DFT results

CoCu3 (I4/mmm) / hybrid DFT (HSE06) / energy of formation 0.00 eV per atom